First-principles data

ωB97M-V//ωB97X-D3(BJ) run on product complex of the gas-phase reaction Hf(N(CH3)2)3Cp + HOSiH2OSiH2OH → Hf(OSiH2OSiH2OH)(N(CH3)2)2Cp + HN(CH3)2, singlet; path: direct proton transfer from the second OH; second reactant: a molecular model of a pair of neighbouring silanols; surface modeled: silica (remark: not checked against measurements) finished: enthalpy at 298 K with respect to the infinitely separated reactants = -183.7 kJ mol⁻¹
HSE06 on r²SCAN+rVV10 geometries run on Hf0.5Zr0.5O2:Ba (Pca2₁, 3.12% cation-site substitution, 1.56% of O sites vacant for charge balance), Zr16Hf15BaO63 SQS (one configuration), (111) film strained biaxially by 0%, collective polarization reversal, anions crossing the cation planes, Pbcm-mediated finished: calculated energy gap (at the transition state) = 5.13 eV
RPBE ΔSCF on r²SCAN+rVV10 geometries run on bare Al(111), C atom (in C4F4; bonded to F and 2 C; C-F 1.34 Å, C-C 1.35 to 1.48 Å) of reacted hexafluorobutadiene (split into 2 × F (on Al) and C4F4 (on Al)), coverage 0.91 per nm² (remark: its lab check passed, but had no case like this; other products may be lower) finished: C 1s core-level binding energy relative to E_F (calibrated against one experimental peak) = 285.26 eV
r²SCAN+rVV10 run on Li/Hf co-substituted wurtzite AlN with cation-site fractions of 4.17% Li and 8.33% Hf, zero pressure, single Al42Hf4Li2N48 SQS realization, uniform (no nucleation or domain walls) switching through the layered hexagonal structure (remark: not checked against measurements) finished: transition-state energy for polarization switching, relative to the initial polar state = 160.3 meV per formula unit, ΔE(reversed − initial), same dopant site occupancy = 0.2 meV per formula unit, spontaneous polarisation along c, taken as half the switched charge = 128.1 μC cm⁻²
G0W0 from r²SCAN + r²SCAN relaxation energies run on cubic boron nitride, Bi replacing B (Bi_B) (remark: spin-orbit coupling matters here, and is left out; not converged with the cell's size; an unsure finite-size correction; the host's gap may be too narrow; not checked against measurements) finished: (2+/+) double donor level above the valence band = 3.00 eV
DFT (r2SCAN) run on HfO2:Y (Pca2₁, 12.5% cation-site substitution, 3.12% of O sites vacant for charge balance), Hf28Y4O62 SQS (one configuration), (111) film strained biaxially by -2%, collective polarization reversal, anions crossing the cation planes, Pbcm-mediated (remark: not checked against measurements) finished: transition-state energy for polarization switching, relative to the initial polar state = 187.6 meV per formula unit, ΔE(reversed − initial), same dopant site occupancy = 24.5 meV per formula unit, spontaneous polarisation along c, taken as half the switched charge = 75.5 μC cm⁻²
RPBE run on Pb at the Σ9 symmetric tilt boundary with GB plane (114) and tilt axis [1-10] in bcc Mo, areal solute density 1/0.84 nm⁻² (remark: the same calculation in r2SCAN missed its lab check) finished: E_seg at the most favorable segregation site, relative to a substitutional site in bulk Mo (negative if bound) = -1.87 eV
r²SCAN molecular dynamics run on HfO2(-111) (monoclinic, fluorinated, 18.3 F/nm²), one impact of a neutral 25 eV He atom, at normal incidence onto a 0 K slab, aimed 0.1 Å from the highest Hf, flight line 0.54 Å from F (1.8 Å above the top) and 0.10 Å from Hf (at the top), depth below the top host atom, heights above it negative (remark: one trajectory, not a mean) finished: projectile–nearest-atom separation at 11.7 fs = 2.04 angstrom, projectile–nearest-atom separation at 13.9 fs = 1.98 angstrom, projectile–nearest-atom separation at 22.7 fs = 1.77 angstrom, projectile–nearest-atom separation at 31.9 fs = 1.50 angstrom, projectile–nearest-atom separation at 38.7 fs = 2.19 angstrom, projectile–nearest-atom separation at 47.6 fs = 3.04 angstrom